Computed values

Within PBE+D3(BJ), WReSe₂Te₂ (P3m1) is found to have a near-Fermi-level density of states (DOS, window half-width ≈ 0.2 eV) of 0.515 states/eV per atom.

Within RPBE+D3, Ga₂AlBN₂As₂ (P3m1) is found to have a near-Fermi-level density of states (DOS, window half-width ≈ 0.2 eV) of 0.080 states/eV per atom.

RhCu2 (P-3m1) was studied in DFT (PBEsol), where its near-Fermi-level density of states (DOS, window half-width ≈ 0.2 eV) equals 0.793 states/eV per atom, its mean magnitude of the group velocity on the Fermi surface equals 3.922 10⁵ m/s, its free-carrier plasma energy averaged over all directions equals 6.647 eV, its ab-plane unscreened plasma frequency equals 6.856 eV, its Drude plasma frequency for light polarized along c equals 6.207 eV and its orientation-averaged ρλ product equals 7.115 10⁻¹⁶ Ω m².

La₂CoAlO₆ (P4/mmm) was studied in DFT (LDA) (remark: doubtful), where its near-Fermi-level density of states (DOS, window half-width ≈ 0.2 eV) equals 0.294 states/eV per atom.